{"compound": "ZrSi2 (zirconium disilicide)", "space_group": "Cmcm", "system": "Cl_i, other low-energy position, Cl in place of a host Si pushed off-site, Cl neighbors Zr ×2 and Si ×7, Cl offset 0.58 Å from the nearest regular Si lattice site", "method": "DFT (r2SCAN)", "vibrational energy ħω of Cl in the fixed host (lowest of three modes) [meV]": 18, "vibrational energy ħω of Cl in the fixed host (middle of three modes) [meV]": 21, "vibrational energy ħω of Cl in the fixed host (highest of three modes) [meV]": 42}
{"compound": "Nb2N", "space_group": "P-31m", "system": "Cl migration by the interstitial mechanism, at rest Cl takes a site of N and pushes that atom out, at the highest saddle for diffusion within the (001) plane, Cl next to 6 Nb and 4 N", "method": "DFT (r2SCAN)", "vibrational energy ħω of Cl in the fixed host (lower of two modes across the path) [meV]": 37, "vibrational energy ħω of Cl in the fixed host (higher of two modes across the path) [meV]": 61}
{"compound": "NbAl3 (niobium trialuminide)", "space_group": "I4/mmm", "system": "Cl_i, other low-energy Cl position, 3 Al + 2 Nb coordination, distance to nearest ideal Al site 1.35 Å", "method": "DFT (r2SCAN)", "vibrational energy ħω of Cl in the fixed host (lowest of three modes) [meV]": 20, "vibrational energy ħω of Cl in the fixed host (middle of three modes) [meV]": 55, "vibrational energy ħω of Cl in the fixed host (highest of three modes) [meV]": 57}
{"compound": "TaB2 (tantalum diboride)", "space_group": "P6/mmm", "system": "interstitial Cl diffusion, highest-energy transition state of 3D migration, Cl neighboring 2 B, host B off-site", "method": "DFT (r2SCAN)", "remark": "the real crystal is probably full of vacancies, unlike this ideal one", "vibrational energy ħω of Cl in the fixed host (lower of two modes across the path) [meV]": 60, "vibrational energy ħω of Cl in the fixed host (higher of two modes across the path) [meV]": 77}
{"compound": "WC (tungsten monocarbide)", "space_group": "P-6m2", "system": "chlorine trapped by the tungsten vacancy, Cl surrounded by 5 W and 5 C, with matrix C pushed off the regular sites", "method": "DFT (r2SCAN)", "vibrational energy ħω of Cl in the fixed host (lowest of three modes) [meV]": 32, "vibrational energy ħω of Cl in the fixed host (middle of three modes) [meV]": 47, "vibrational energy ħω of Cl in the fixed host (highest of three modes) [meV]": 60}